DFT results

Formula & Space group & System & Functional & Remark & Result \\
\hline
Sr2SeS & P4/mmm & - & HSE06@PBE & - & calculated band gap 3.34 eV \\
MoP & - & (10-10) film, about 8 Å thick, with As for the outermost P & PBEsol & - & calculated band gap 0.00 eV \\
NiSi & Pmmn & (010) surface, 6.5 Å film & LDA (VWN) & doubtful: it includes the strain energy of another functional's geometry & surface energy 2.03 J/m2 \\
orthorhombic Si4 Ta1 Ti1 & F222 & Zr atom occupying a Ti lattice site (Zr(Ti)), site fraction 1/6 & r²SCAN & - & lattice constant a 4.820 Å; lattice constant b 8.333 Å; lattice constant c 8.605 Å; mean distance from the doped site to its 14 nearest neighbours 2.885 Å; change in volume per atom 1.416 % \\
B2 PtAl & Pm-3m & neutral Al vacancy, 32-atom cell, Pt-rich & PBEsol & - & defect formation energy -0.49 eV \\
rhombohedral Cd1 Pb1 Te2 & R-3m & (11-20) facet, d_slab = 9.0 Å & PBE & - & surface energy 0.14 J/m2 \\
Hf3Si3N8 & R3 & neutral Si vacancy, 28-atom cell & PBE0@PBE & - & calculated widest gap near the Fermi level 3.643 eV; calculated gap between filled and empty levels 3.643 eV \\
orthorhombic titanium orthosilicate (TiSiO4) & Cmmm & - & rigid-ion Morse (force field) & - & shear modulus (Hill average) 128.7 GPa; Young's modulus (Hill average) 332.7 GPa; Poisson's ratio (Hill average) 0.293; longitudinal speed of sound in a polycrystal 10.31 km/s; transverse speed of sound in a polycrystal 5.579 km/s; elastic Debye temperature 879.3 K \\